DFT results

rhombohedral ErBiTe3 (0001) [R3m, No. 160] / r2SCAN+rVV10 / surface formation energy: 0.18 J/m^2
cubic strontium metaniobate (1 0 0) [Pm-3, No. 200] / r2SCAN+rVV10 (remark: about 1.4 eV more on a face of like energy; the crystal distorts in a learned potential) / electron affinity at the semilocal level: 3.95 eV / semilocal ionization energy: 5.91 eV
rhombohedral Tm2GeS [R-3m, No. 166] / r2SCAN / modulus of rigidity: 51 GPa / Young's modulus of elasticity: 126 GPa
ZrNiAl-type HfRuP (0001), sites: 2 / RPA, on RPBE's structures / RPA adsorption energy of CO: -2.80 eV
triclinic ZrTi2O6 (0 1 0) [P1, No. 1] / r2SCAN / surface formation energy: 1.10 J/m^2
monoclinic Y4BeI5 [C2/m, No. 12] / r2SCAN / density: 4.96 g/cm3 / decomposition energy (negative if stable): 1 meV/atom / energy of cohesion: 3.81 eV atom⁻¹ / DOS at E_F: 0.33 per eV per atom
Sr10O(PO4)6 [P3] / HSE06 / cell volume per atom: 14.8 Å^3/atom
tetragonal La31V [P4/mmm, No. 123] / r2SCAN / bulk modulus: 19 GPa
HfPtSi [Pnma], (112) surface / r2SCAN / surface formation energy: 2.04 J/m^2
rhombohedral CdGa2SnO6 [R3, No. 146] / r2SCAN / modulus of rigidity: 72 GPa / Young's modulus of elasticity: 189 GPa
monoclinic Ca2CdAs2 (2 0 1) [Cm, No. 8] / r2SCAN (remark: may be polar) / surface formation energy: 0.75 J/m^2
TbFe4Al8 [I4/mmm], (211) surface / r2SCAN / surface formation energy: 1.89 J/m^2
Ti4Fe2As3 [Amm2], no spin / r2SCAN / formation energy from the elements: -0.65 eV atom⁻¹
ZrNb2Al4 [I4/mmm], (112) surface / r2SCAN / surface formation energy: 2.05 J/m^2
orthorhombic LuFeAl [Amm2, No. 38] / r2SCAN / formation energy from the elements: -0.32 eV atom⁻¹
cubic double perovskite Sr2AlSbO6 (1 0 0) / r2SCAN+rVV10 / surface formation energy: 1.61 J/m^2